Q: What does HSE06+D3(BJ) give for ScSbSe2Te in Cm, monoclinic?
A: The calculated smallest direct gap is 1.040 eV.

Task: estimate the DFT-PBEsol result for a sheet of GeSbSe in C2/m (2 layers).
Answer: calculated smallest direct gap 0.618 eV